Simulation summary

formula & symmetry & case & expt. & functional & remark & result \\
\hline
TlPbCl₃ & Pnma & same cell size and shape as TlPbBr₃ & - & PBEsol & doubtful: a control may not isolate what it is meant to, or may not be quite as described & reciprocal of the direction-averaged inverse hole effective mass 1.009 m_0 \\
SrTaNO₂ & Ima2 & -1.5% (001) biaxial strain & - & SevenNet-l3i5 (machine-learned potential) & - & E_strain 7.297 meV/atom; direction-averaged in-plane stress σip (positive for tension) -5.829 GPa \\
Rb₂KAu₃Sb₂ & R3̄m & same cell size and shape as Rb₂KAg₃Sb₂ & - & PBEsol & - & theoretical band-gap energy 1.12 eV \\
GeSi₆C₃ & R3m & - & - & SCAN+rVV10 & - & density of states N(E) averaged over approximately EF ± 0.2 eV 0.191 states/eV per atom \\
sulvanite Cu3VS4 & P-43m & - & - & MVS & - & reciprocal of the direction-averaged inverse hole effective mass 0.754 m_0 \\
SrPbF₆ & R3̄ & - & - & r²SCAN & - & bulk modulus 51 GPa \\
BaCdSbF & P4/nmm & - & - & PBEsol & - & heat of formation -1.83 eV atom⁻¹ \\
Al₃Se₂S & P3m1 & same cell size and shape as Ga₃Se₂S & - & rev-vdW-DF2 & - & single-crystal elastic constant C33 45.23 GPa; single-crystal elastic constant C44 12.64 GPa; VRH Poisson's ratio 0.247 \\
cubic CaTiO₃ & Pm3̄m & - & a = 3.897 Å (cubic perovskite); CaTiO3 (orthorhombic phase II, Pnma): density = 4.1 g/cm³ (298 K) & r²SCAN & - & a-axis lattice constant 3.858 Å; crystallographic density Dx 3.930 g cm⁻³; average nearest-neighbor distance 2.089 Å \\
Pt2NiRu3 & R3m & - & - & PET-OMat-S (machine-learned potential) & - & V/N 16.6 Å³/atom \\
PdAg6 & R-3m & - & - & GFN1-xTB (tight binding) & - & V/N 18.6 Å³/atom \\
VSn₂O₆ & P4₂/mnm & same cell size and shape as MoSn₂O₆ & - & r²SCAN & - & average nearest-neighbor distance 1.999 Å; mean bond length between the V site and its 6 nearest neighbours 1.977 Å \\
C₁₂H₄N₂Se₂ & P1̄ & - & - & rVV10 & doubtful & reciprocal of the direction-averaged inverse hole effective mass 3.054 m_0 \\
Hf₂VSe₆ & C2/m & - & - & TASK & - & net magnetic moment μ 0.13 μ_B/atom \\
BaTiAs₂ & Cmcm & - & - & MACE-MPA-0+D3(BJ) (machine-learned potential) & without LO-TO splitting & highest optical phonon frequency at Γ 289 cm^-1 \\
ordered LiTaSe₀.₅Te₁.₅ & P3m1 & pressure: 2 GPa & - & r²SCAN & - & reciprocal of the direction-averaged inverse hole effective mass 0.709 m_0 \\
Mg₄Sc₅Ni & P4/mmm & - & - & vdW-DF-C09 & - & heat of formation -0.11 eV atom⁻¹ \\
AlSiO₃ & P3̄1m & - & - & PBEsol & - & lowest zone-centre optic mode frequency (negative when imaginary) 265.2 cm^-1; average high-frequency dielectric constant 3.154; polarization-averaged long-wavelength refractive index 1.776; refractive index difference ne − no 0.024 \\
CaCu₃O₄ & Cmmm & -1.5% strain along the [010] axis, no transverse cell relaxation & - & WC & - & density of states N(E) averaged over approximately EF ± 0.2 eV 0.370 states/eV per atom; maximum local spin moment 0.000 μB \\
Fe₅Ga & Cmmm & - & - & r²SCAN & - & heat of formation -0.07 eV atom⁻¹ \\
Nb₄Mo & I4/m & - & - & PET-OMat-S (machine-learned potential) & - & lowest zone-centre optic mode frequency (negative when imaginary) 151.2 cm^-1 \\
ZnPt₄Ni₂Pd₂ & Imm2 & same cell size and shape as MgPt₄Ni₂Pd₂ & - & r2SCAN+rVV10 & - & density of states N(E) averaged over approximately EF ± 0.2 eV 0.686 states/eV per atom; spin polarization near EF -29.18 %; maximum local spin moment 1.056 μB \\
C₂₀H₂₄N₄O₁₀ & P1̄ & pressure: 1.5 GPa & - & r2SCAN+rVV10 & - & reciprocal of the direction-averaged inverse hole effective mass 3.868 m_0 \\
Ir₃NiGe₄ & Pm & - & - & LDA & doubtful: it includes the strain energy of another functional's geometry & heat of formation -0.30 eV atom⁻¹ \\
Ta5Nb2 & I4/mmm & -3% biaxial strain in the (001) plane & - & rMS-RPBEl & doubtful: the k-mesh, or the interpolation on it, may be too coarse & density of states N(E) averaged over approximately EF ± 0.2 eV 1.369 states/eV per atom \\
Zr₂NbMo₃ & R3̄m & - & - & HSE06 & - & lowest zone-centre optic mode frequency (negative when imaginary) 168.1 cm^-1 \\
Ti₂WAl₂ & C2/m & - & - & rSCAN & - & density of states N(E) averaged over approximately EF ± 0.2 eV 0.656 states/eV per atom \\
V4TiC5 & R-3m & - & - & PBEsol & - & V/N 8.9 Å³/atom \\
Sc₃Si & Pm3̄m & - & - & HSE12 & - & density of states N(E) averaged over approximately EF ± 0.4 eV 1.161 states/eV per atom \\
K₂TlPO₄ & Imm2 & - & - & r²SCAN & - & V/N 17.2 Å³/atom \\
Ti₂Ag & Fmmm & - & - & PBEsol+DMFT & - & largest local d moment surviving at long times in the paramagnet 0.088 μB; largest instantaneous d-shell magnetic moment 1.678 μB; quasiparticle mass enhancement factor m*/mb 1.178 \\
TlVN₂ & Fd3̄m & - & - & HSE06 & - & lowest zone-centre optic mode frequency (negative when imaginary) -106.6 cm^-1 \\